the aqueous cleavage of the Si-N bond of Si(NH2)2F-NHSiH3 (a cluster model of silicon nitride) by water (helped by NH4⁺), 3 further explicit waters, etchant at 1 mol/L, associative path by ωB97M-V/C-PCM//B3LYP-D4 (remark: this method missed its lab check) -> Gibbs energy of the sixth intermediate relative to the separated reactants (adduct, 25 °C) -41.4 kJ/mol, Gibbs energy of the seventh transition state relative to the separated reactants (Si-N breaks, 25 °C) -16.8 kJ/mol, Gibbs energy of the product complex relative to the separated reactants (25 °C) -58.3 kJ/mol